At the DFT-PBE level, HfZr2TiO8 [Pm] (+2.4% shear deformation between [010] and [100]) shows a mean NN distance of 2.052 Å, a shortest bond length from Ti to its first coordination sphere of 1.932 Å and a longest Ti bond length in the first coordination shell of 2.520 Å.